- Pd4Zn3Si (P4/mmm): PBEsol crystal density 9.88 g/cm³, signed distance to the hull of all other phases (positive above) 35 meV atom⁻¹, N(E_F) 0.41 per eV per atom